Computed values

Task: estimate the GGA-PBEsol result for the Mn-decorated (001) Σ5 twist GB in BCC Mo (solute coverage 1.01 atoms/nm²) (remark: the same calculation in r2SCAN missed its lab check).
Answer: segregation energy from its most stable site in bulk Mo (negative if bound) (most stable site) -0.74 eV